Compound  Symmetry  System  Theory  Remark  Result
amorphous In-Zn-O with In:Zn = 1:5  -  O atom (bonded to 4 Zn; 2.54 Å from the defect) at an O vacancy (charge +2; the missing O was bonded to 2 In and 2 Zn; nearest metals Zn at 2.0 Å, In at 2.4 Å, Zn at 2.6 Å, In at 2.9 Å and Zn at 3.3 Å)  r2SCAN  not checked against measurements; a learned potential made the glass; without the cell's charged background, about 0.2 eV higher per unit of positive charge; with the core hole its sign may differ  O 1s BE shift (initial state only) vs. mean O BE of the defect-free film 0.24 eV; defect-induced initial-state shift in the O 1s binding energy of the same atom 0.57 eV
diamond cubic Si  Fd-3m  Al on Si's site next to B on Si's site, net spin 0 μB at charge 0 and 1 μB at charge -1  HSE06  -  (0/−) level relative to the valence band maximum 0.08 eV; (0/−) level's depth below the conduction band minimum 1.06 eV
bare bixbyite-type In2O3(111)  -  ligand transfer O* + NbF5 → O-NbF4* + F*, which hands F to a top In atom (originally bonded to 5 O), surface unit cell of 1.78 nm²  ωB97M-V//r2SCAN+rVV10  not checked against measurements; a halogen has also taken the site of a surface O  reaction energy from the separated reactants to the product, at the best site found -2.22 eV
non-crystalline In–Ga–Zn oxide with [In]:[Ga]:[Zn] = 1:4:1  -  O atom (of a hydroxyl; neighbours Ga at 1.83 Å (which has 4 O), Zn at 2.01 Å (5 O); H at 1.008 Å; 1.01 Å from the defect) at interstitial H (charge +1; as a hydroxyl; nearest metals Ga at 2.3 Å, Ga at 2.4 Å, Zn at 2.5 Å, Zn at 2.6 Å and Ga at 3.1 Å)  LAK on r2SCAN geometries  such values missed their lab check; a learned potential made the glass  ¹⁷O NMR quadrupolar coupling parameter C_Q 5.23 MHz; η_Q 0.60
θ-aluminum oxide  -  Mg_Al–Mg_Al pair, charge +1, spin 3/2, on the Al site with 4 O at a mean 1.77 Å and the Al site with 6 O at a mean 1.93 Å, about C1 symmetry, nucleus: Mg with 6 O at 1.96 to 2.12 Å, part of the defect, 2.06 Å from the atom with the most spin  DD-PBE0 on HSE06 geometries  -  C_Q(²⁵Mg) 6.46 MHz; atomic spin population (Voronoi partitioning) -0.004 electrons
cubic diamond (carbon)  -  Cl_C defect, total spin moment of 3 μB in the 0 charge state and 2 μB in the -1 charge state  HSE06  the spin is unsure  offset ΔQ of the potential energy curve minima for charge states 0 and -1 1.08 amu^½ Å; peak atomic displacement for the 0/-1 charge-state pair 0.13 Å
near-interface N–H complex (N on the Si site) in HfO2/Si(001)  -  1.8 Å into the silicon from its upper (001) interface with HfO2 (interface 1)  r2SCAN  one site in one model; includes a wider rearrangement of the stack; its depth differs with its charge; not checked against measurements  energy of passivation with H2 molecules as the source or sink of atoms (E_F midway between the Si VBM and CBM, negative if exothermic) -1.03 eV
adsorbate-free InN(11-20)  -  reaction GaH(g) → GaH* (adsorption of a growth species), surface cell area 1.40 nm²  ωB97M-V//r2SCAN+rVV10  not checked against measurements  ΔE_ads (negative when energetically favorable) -2.63 eV
Zr adatom on the Si-terminated C49 ZrSi2(110) surface  -  surface reconstructed within the as-cleaved cell, lowest-energy structure found  PBEsol  the same calculation in r2SCAN missed its lab check on pure metals' adatoms; its lowest form is Si vacancy plus Zr on Si's site plus 2 × Si adatom; a lower path may exist; this form of the face wouldn't be stable in equilibrium  E_saddle (⊥ [001], relative to the unreconstructed defect) 1.92 eV
In3AlAs4  P-43m  Re on In's site, an ordered alloy, with the pure elements as reservoirs  HSE06  a hybrid suits this metal reservoir poorly; not checked against measurements  formation energy with the Fermi level at midgap 3.11 eV; stable charge state q at midgap E_F 1 e; formation energy at the VBM for charge state +2 2.47 eV; formation energy at the VBM for charge state +1 2.59 eV; formation energy at the VBM for charge state 0 3.13 eV
SiO2 on polar-face GaN  -  N dangling bond (backed by three Ga) (charge -1; 1.0 Å into the GaN from the interface at the N face (000-1) of GaN; nearest its centre are N at 0.0 Å, Ga at 1.8 Å and Ga at 1.8 Å) in a stack  PBEsol on HSE06 geometries  atoms' shifts narrowly missed their lab check; one small model of the interface  defect-induced initial-state O 1s CLS of a single atom at 3.1 Å from the centre of the defect -0.72 eV; defect-induced initial-state O 1s CLS of a single atom at 3.2 Å from the centre of the defect -0.67 eV
HCHO* → CH2* + O*, Ir(111), 2.5 Me-amd nm⁻² precoverage  -  1.61 nm² cell, Me-amd: N,N'-dimethylacetamidinate  harmonic transition-state theory on RPBE//rev-vdW-DF2  any barrier to entering the layer is left out  log10 of the reactive uptake coefficient at 300 °C, excluding site blocking by the layer -11.6